DFT results

r2SCAN+rVV10 gives the reaction Ru(tmm)(CO)3 → Ru(tmm)(CO)2* + CO* (Ru(tmm)(CO)3 = tricarbonyl(trimethylenemethane)ruthenium) at a full inhibitor layer of butanal (bound by butanal → C4H7O* + ½ H2; 3.8 per nm²), less one molecule per cell, on bare Ru(0001) (1.57 nm² cell) (remark: the inhibitors move aside, over an unknown barrier) a TS Ru···C distance, shorter reacting contact of 2.03 angstrom, a transition-state Ru-C distance of the reacting pairs, longer of the two of 2.98 angstrom and a saddle-point distance d<sub>TS</sub> between the reacting Ru atoms of 2.87 angstrom.